Computed values

We ran LDA (VWN) on Zr3Fe2Cu [Cmmm] (+2% equibiaxial strain in (001)) and found that its density of states within about 0.2 eV of the Fermi level is 0.714 states/eV per atom.
When Ag9Cu [P4/m] (-3% equibiaxial strain in (100)) is calculated with AM05, the density of states within about 0.2 eV of the Fermi level is 0.266 states/eV per atom.
We ran WC on TaCu3 [P63/mmc] and found that its density of states within about 0.2 eV of the Fermi level is 0.811 states/eV per atom.
We ran r2SCAN on TiRu8 [I4/mmm] and found that its density of states within about 0.2 eV of the Fermi level is 1.062 states/eV per atom.
We ran PBEsol on V2GaO6 [C2/m] and found that its density of states within about 0.2 eV of the Fermi level is 0.428 states/eV per atom, its spin polarisation near the Fermi level is 86.42 % and its largest spin moment on one atom is 0.497 μB.
We ran optB88-vdW on CoNi5 [C2/m] (-2% equibiaxial strain in (001)) and found that its density of states within about 0.2 eV of the Fermi level is 1.248 states/eV per atom, its spin polarisation near the Fermi level is -75.28 % and its largest spin moment on one atom is 1.633 μB.
When PdCu [R-3m] is calculated with HSE06, the density of states within about 0.2 eV of the Fermi level is 0.294 states/eV per atom and the mean Fermi velocity is 10.19 10⁵ m/s.
We ran r2SCAN-L on TiCoPtAl [Pmma] (-0.75% uniaxial strain along [010]) and found that its density of states within about 0.2 eV of the Fermi level is 0.636 states/eV per atom.
We ran r2SCAN on Mg4ZrAg5 [P4/mmm] and found that its density of states within about 0.2 eV of the Fermi level is 0.460 states/eV per atom.
When TbPtC2 [Amm2] (+1% strain applied along the [100] axis) is calculated with HSE06, the density of states within about 0.2 eV of the Fermi level is 0.196 states/eV per atom, the spin polarisation near the Fermi level is 17.53 % and the largest spin moment on one atom is 6.032 μB.
We ran PBEsol on SmCoSi [P4/nmm] (P = 3 GPa) and found that its density of states within about 0.2 eV of the Fermi level is 3.045 states/eV per atom, its spin polarisation near the Fermi level is 77.61 % and its largest spin moment on one atom is 5.465 μB.
We ran PBEsol on V2Ni3Pd3 [Fmmm] and found that its density of states within about 0.2 eV of the Fermi level is 1.157 states/eV per atom, its spin polarisation near the Fermi level is 93.53 %, its shear modulus (Hill average) is 100.0 GPa, its Young's modulus (Hill average) is 260.3 GPa, its largest spin moment on one atom is 1.124 μB and its Poisson's ratio (Hill average) is 0.301.
We ran LDA on NiAgCu5 [R3m] (+2% equibiaxial strain in (0001)) and found that its density of states within about 0.2 eV of the Fermi level is 0.449 states/eV per atom.
We ran WC on Cu2Al5 [I4/mmm] ((100) biaxial strain, ε_∥ = -2.25%, ε_⊥ = 0) and found that its density of states within about 0.2 eV of the Fermi level is 0.352 states/eV per atom.
We ran r2SCAN on scandium digermanide (ScGe2) [Cmcm] (-0.8% equibiaxial strain in (001)) and found that its density of states within about 0.2 eV of the Fermi level is 0.368 states/eV per atom, its energy relative to the unstrained cell is 1.156 meV/atom and its mean in-plane stress, positive in tension is -1.343 GPa.
When PdPt5B2 [Immm] is calculated with HISS, the density of states within about 0.2 eV of the Fermi level is 0.336 states/eV per atom.